Simulation summary

Q: What does r2SCAN+rVV10 give for a C atom (bonded to 3 H and C; 4.5 Å above the adsorbate-free surface's top heavy atom) of intact adsorbed acetylacetone (enol) on O-precovered Ru(0001) (0.25 ML, hcp sites, 2×2) (θ = 0.99 nm⁻²)?
A: The length of the C–H bond is 1.09 Å and the length of the C–C bond is 1.49 Å.

Task: estimate the ωB97M-V/C-PCM//B3LYP-D4 result for NH₃ + Si(OH)(SiH₃)₃ → Si(OH)(NH₂)(SiH₃)₂ + SiH₄ (in water) (solutes in molecular (undissociated) form, 1 M in pure water, implicit solvation only) (remark: checked against only a few measurements).
Answer: ΔG_rxn at 25 °C -59.6 kJ mol⁻¹

Q: What does TASK on r2SCAN+rVV10 geometries give for 2H-WS₂:N (P63/mmc, [N] = 7.7×10²⁰ cm⁻³, 2.08% of S sites) (non-SOC calculation, bulk layered phase, ordered array of charge-neutral dopants, undoped lattice constants from r2SCAN+rVV10) (remark: the same calculation in HSE06 missed its lab check)?
A: The calculated change in the gap between the host-like VBM and CBM on doping is -0.123 eV.

Q: What does r2SCAN + T-matrix and Boltzmann transport give for Ta on Hf's site in monoclinic HfO2 in P21/c (charge +1, no free-carrier scattering, averaged over directions) (remark: this method missed its lab check on dopants that give free carriers; the defect's scattering is probably a little low; the change in the bonds probably reaches beyond the atoms calculated; the host's anharmonic force constants fit less well than usual)?
A: The critical defect concentration for a 10% drop in κ_L at 300 K is 6.2e+20 cm⁻³.

Task: estimate the PBEsol + Landauer transport result for Zn at the Σ11 (113)[1-10] symmetric tilt grain boundary in fcc Rh (taking the place of rhodium atoms, 1.19 solute atoms per square nanometre) (remark: the same calculation in r2SCAN missed its lab check on pure metals' clean boundaries; may not be converged).
Answer: added area-specific resistance vs. the undoped boundary 0.048 fΩ m², specific resistance 0.249 fΩ m², 1 − T̄ (T̄ = mean electron transmission probability) 36.9 % and Landauer G/A 1.482 ×10¹⁵ S/m²

Task: estimate the r2SCAN+rVV10 result for Gd-substituted wurtzite Al₀.₇₅Sc₀.₂₅N (4.17% cation-site substitution) (zero pressure, one Al₃₄Sc₁₂Gd₂N₄₈ SQS).
Answer: volumetric mass density 3.672 g/cm^3, effective polar phonon wavenumber perpendicular to c 607 cm-1 and effective polar-mode frequency along the c-axis 498 cm-1

Task: estimate the ωB97M-V/SMD//B3LYP-D4 result for Si–C bond cleavage by aqueous HF₂⁻ in the low-k organosilicate cluster model Si(OH)F₂-CH₃ (associative attack at 1 molar etchant, with 3 more water molecules included explicitly) (remark: this method missed its lab check).
Answer: electronic energy of INT3 (adduct) relative to the separated reactants -56.7 kJ mol⁻¹, electronic energy of the fourth transition state relative to the separated reactants (Si-C breaks and H transfer) 59.0 kJ/mol and relative electronic energy of the product complex (separated reactants set to zero) -164.5 kJ mol⁻¹

Task: estimate the r2SCAN on r2SCAN+rVV10 geometries result for an N atom (in C4H13N2Si; bonded to 2 C and Si) of the adsorbed product of the step O-H* + SiH(NMe2)3 → O-SiH(NMe2)2* + HNMe2 on amorphous SiO2 with 4.1 OH per nm² (coverage 0.69 per nm²) (remark: one small patch, and a learned potential made the glass; the surface is metastable, as it has a lower form; the product may have lower forms).
Answer: Bader charge on N in the ground state -1.58 e, Bader charge on N in the core-hole state, including the charge of the hole -1.34 e and change in adsorbate Bader electron population from the ground state to the core-hole state (overestimates electron transfer) 0.09

Q: What does PW6B95-D3(BJ)//ωB97X-D3(BJ) give for the gas-phase ligand exchange Pt(MeCp)(CH3)3 + Si2H6 → PtH(MeCp)(CH3)2 + CH3SiH2SiH3 (remark: not checked against measurements)?
A: The Δ_rH(298 K) is -51.3 kJ mol⁻¹.

Q: What does binary-encounter-Bethe (BEB) theory on Hartree-Fock orbitals with an ωB97M-V threshold give for gaseous HfH2Cl2 (name: dichlorodihydridohafnium) (remark: not checked against measurements; Hartree-Fock's electronic state may differ from DFT's)?
A: The Maxwellian-averaged ionization rate coefficient at an electron temperature of 2 eV is 1.6e-16 m³/s, the Maxwellian-averaged ionization rate coefficient at an electron temperature of 3 eV is 1.8e-15 m³/s, the Maxwellian-averaged ionization rate coefficient at an electron temperature of 5 eV is 1.4e-14 m³/s and the Maxwellian-averaged ionization rate coefficient at an electron temperature of 10 eV is 7.6e-14 m³/s.

Q: What does r2SCAN+rVV10 give for the reaction MoCl5 → MoCl4* + Cl* on pristine W(110) (1.13 nm² surface unit cell)?
A: The d_TS(Mo–Cl) of the bond cleaved in the reaction is 2.69 Å, the lower bound on the magnitude of the imaginary vibrational frequency at the transition state is 71 cm-1 and the zero-point correction to the activation energy measured from the separated reactants is 0.00 eV.

Q: What does rev-vdW-DF2 give for an adlayer of CH on the Si-terminated (111) surface of C54 TiSi₂ (1.36 nm² surface supercell) (remark: the surface itself rearranges)?
A: The electron work function at a surface coverage of 11.7 nm⁻² is 4.04 eV and the mean Bader charge per adsorbate at 11.7 per nm² is -1.76 e.

Q: What does r2SCAN+rVV10 give for AlCl₃ on bare CoSi₂(111) terminated by a Si-Co-Si trilayer (non-dissociative adsorption, θ = 0.91 nm⁻²)?
A: The distortion energy of the surface on adsorption is 0.11 eV, the deformation energy of the adsorbate is 1.80 eV, the adsorbate-surface interaction energy E_int at the adsorbed geometry is -3.72 eV, the ΔE_c,nl on adsorption (nonlocal dispersion term) is -0.43 eV, the ΔZPVE upon adsorption is 0.01 eV and the maximum harmonic frequency of the adsorbate is 527 cm-1.

Q: What does r2SCAN-D4//ωB97X-D3(BJ) give for the gas-phase ion-pair process e⁻ + In(CF₃)₂ → In(CF₃)⁺ + CF₃⁻ + e⁻ (remark: not checked against measurements)?
A: The 0 K thermochemical threshold energy is 7.31 eV.

Q: What does RPBE on rescaled rev-vdW-DF2 geometries give for phosphorus replacing one aluminum atom in the outermost layer of the (110) surface of NiAl terminated by aluminum and nickel (remark: the same calculation in rev-vdW-DF2 missed its lab check on pure metals)?
A: The substitution energy E_sub with PH₃ gas minus 3/2 H₂ as the P reservoir and solid Al as the Al reservoir is 0.30 eV and the segregation energy ΔE_seg referenced to a like site 4.2 Å beneath the surface (negative values favour this site) is -1.03 eV.

Task: estimate the binary-encounter-Bethe (BEB) theory on Hartree-Fock orbitals with an ωB97M-V threshold result for gaseous c-C3H6 (name: cyclopropane) (remark: not checked against measurements).
Answer: electron ionization (EI) cross-section peak energy 74 eV

Q: What does scalar-relativistic MP2 give for a pair of neutral Cr and Ba atoms in vacuum (different orbitals for different spins, lowest state found) (remark: unlike r2SCAN's)?
A: The difference between the numbers of majority- and minority-spin electrons at 1.3 Å is 2, the difference between the numbers of majority- and minority-spin electrons at 2 Å is 0.00, the difference between the numbers of majority- and minority-spin electrons at 2.4 Å is 6 and the difference between the numbers of majority- and minority-spin electrons at 2.6 Å is 6.

Task: estimate the DFT-PBEsol result for the band of the antisymmetric N-H stretch of NH2 bonded to Si (2 modes per cell) at the reacting site after the step N-H* + HfCl4 → N-HfCl3* + HCl on NH₂/H-terminated Si(100)-(2×1) (one of each per dimer, all NH₂ on the same side of the dimer row) (1.2 nm² supercell) (remark: not checked against measurements; the product may have lower forms; rough, from few k-points).
Answer: in-plane IR intensity per cell (x + y) 110 km/mol

Task: estimate the PBE0-D3(BJ)//ωB97X-D3(BJ) result for the Se(NCO)⁺ + Cl + 2e⁻ channel in electron ionization of gaseous SeCl(NCO) (remark: not checked against measurements).
Answer: 0 K thermochemical threshold energy 11.50 eV

Task: estimate the DFT-r2SCAN result for missing oxygen atom in amorphous In-Zn oxide with an In-to-Zn atomic ratio of 1:2 (mean over O[2In+1Zn] environments) (remark: a learned potential made the glass; not checked against measurements).
Answer: relative site energy versus the average O site (q = +2) -0.04 eV

Task: estimate the harmonic transition-state theory on rev-vdW-DF2 result for the reaction CH3N(C)CH2* → CH2N(C)CH2* + H* on Ni-terminated δ-Ni2Si(100) (axes b < a < c) (remark: this method missed its lab check on barriers).
Answer: log10(k_f/s⁻¹) at 200 °C 4.4, log10(k_f/s⁻¹) at 300 °C 5.8, log10(k_f/s⁻¹) at 400 °C 6.8 and log10 k_b (s⁻¹ per site, unit coverages) at 300 °C 8.6

Task: estimate the r2SCAN-D4//PBE0-D3(BJ) result for the gas-phase reaction cymene → cyclo[C(CH3)CHCHC(CHCH3)CHCH] + CH3 (cymene: p-cymene).
Answer: Δ_rH(298 K) 276.8 kJ mol⁻¹

Task: estimate the DFT-r2SCAN result for cleavage along the (210) plane of TiN (titanium mononitride) in #225 (separated between two adjacent mixed Ti–N layers, originally 0.95 Å apart) (remark: r2SCAN probably overstates the clean faces' magnetism).
Answer: decohesion energy without relaxation at a separation of 0.15 Å beyond the equilibrium interplanar spacing 0.209 J m⁻², decohesion energy without relaxation at a separation of 0.3 Å beyond the equilibrium interplanar spacing 0.691 J m⁻², decohesion energy without relaxation at a separation of 0.45 Å beyond the equilibrium interplanar spacing 1.284 J m⁻², decohesion energy without relaxation at a separation of 0.49 Å beyond the equilibrium interplanar spacing 1.448 J m⁻², decohesion energy without relaxation at a separation of 0.6 Å beyond the equilibrium interplanar spacing 1.896 J m⁻² and decohesion energy without relaxation at a separation of 0.8 Å beyond the equilibrium interplanar spacing 2.653 J m⁻²

Task: estimate the r2SCAN with half a core hole result for an O atom (neighbours In at 2.04 Å (which has 5 O), Zn at 2.04 Å (4 O), Zn at 2.05 Å (5 O), Zn at 2.43 Å (5 O), Zn at 2.45 Å (5 O)) in amorphous In-Zn mixed oxide with a molar In-to-Zn ratio of 1:3 (quenched, defect-free, sample ID 2, 1 eV broadening applied, energy calibrant: measured ZnO peak) (remark: not checked against measurements; a learned potential made the glass).
Answer: O K-edge XANES peak cross-section (only peak) 1.06 Mb

Q: What does r2SCAN+rVV10//rev-vdW-DF2 give for TaCl₅ (tantalum(V) chloride) in #12 (remark: not checked against measurements; has imaginary modes)?
A: The harmonic ΔG of formation from Ta(s) + Cl₂(g) at 200 °C and 1 bar Cl₂ is -1.327 eV atom⁻¹, the harmonic ΔG of formation from Ta(s) + Cl₂(g) at 300 °C and 1 bar Cl₂ is -1.264 eV atom⁻¹ and the harmonic ΔG of formation from Ta(s) + Cl₂(g) at 400 °C and 1 bar Cl₂ is -1.203 eV atom⁻¹.

Q: What does r2SCAN+rVV10 give for H2O adsorbed on a full inhibitor layer of 3-hexyne (bound by hexyne → C6H9* + ½ H2; 3.3 per nm²) on pristine Mo(110) (1.54 nm² surface unit cell)?
A: The closest approach of the molecule's O to any surface Mo atom is 2.25 Å, the maximum O-H bond elongation upon adsorption is 4 % and the total Bader charge of the adsorbed molecule is -0.06 e.

Q: What does LAK on r2SCAN geometries give for an O atom (bonded to 1 In, 1 Ga and 1 Zn at 1.88 to 2.12 Å) in amorphous InGaZnO₄ quenched at 3 K/ps (pristine, quenched model 5) (remark: such values missed their lab check; a learned potential made the glass)?
A: The NQCC C_Q for ¹⁷O is 3.92 MHz.

Task: estimate the a collision-limit estimate on PBE0-D3(BJ) result for the gas-phase reaction Ge(allyl)2 → Ge(allyl) + allyl (remark: not checked against measurements).
Answer: log10 of the upper limit to the high-pressure-limit rate constant (s⁻¹) at 200 °C -2.1, log10 of the upper limit to the high-pressure-limit rate constant (s⁻¹) at 300 °C 1.6 and log10 of the upper limit to the high-pressure-limit rate constant (s⁻¹) at 400 °C 4.2

Q: What does DFT-r2SCAN give for an In atom (neighbours O at 2.08, 2.11, 2.17, 2.21, 2.28 and 2.47 Å; nearest metal Zn at 3.15 Å; 5.01 Å from the defect) at an O vacancy (charge +1; the missing O was bonded to 3 Ga; nearest metals Ga at 1.7 Å, Ga at 2.0 Å, Ga at 2.1 Å, Ga at 2.8 Å and Ga at 3.4 Å) in amorphous phase of In-Ga-Zn-O with 1:4:1 cation stoichiometry (remark: not checked against measurements; a learned potential made the glass; this method's Ga and In couplings were 30 to 70% too small in two measured radicals; the isotropic part lacks core polarization; this form is never the stable one in HSE06)?
A: The ¹¹⁵In hyperfine tensor average (A_xx + A_yy + A_zz)/3 is 180 MHz, the smallest-magnitude principal value of the ¹¹⁵In hyperfine tensor is 177 MHz, the ¹¹⁵In hyperfine interaction along the principal axis of second-strongest coupling is 177 MHz and the principal value of A(¹¹⁵In) with the largest magnitude is 185 MHz.

Q: What does ωB97M-V/SMD//B3LYP-D4 give for neutral hydrolysis of the Si–O bond in SiF₃-OPO(OH)₂ (a cluster model of phosphosilicate glass) in aqueous solution (model with 3 extra explicit waters, reacting associatively in pure water) (remark: this method missed its lab check)?
A: The ΔG(separated reactants → product complex) at 25 °C is -31.9 kJ mol⁻¹.

Q: What does ωB97M-V//ωB97X-D3(BJ) give for the dissociation of WI₃ into WI₂ and I in the gas phase (remark: not checked against measurements)?
A: The bond dissociation energy at 0 K is 2.94 eV.

Task: estimate the r2SCAN-D4//ωB97X-D3(BJ) result for the gas-phase dissociative ionization e⁻ + [InBr3]2 → InBr3⁺ + InBr3 + 2 e⁻ (remark: not checked against measurements).
Answer: 0 K thermochemical threshold energy 11.17 eV